Simulation summary

## ZnTiNb2O8 (#3)
r2SCAN results
bulk modulus B0: 182 GPa

## Y2HgO4 (#164)
DD-RSH-CAM with spin-orbit coupling results
computed band-gap energy: 4.68 eV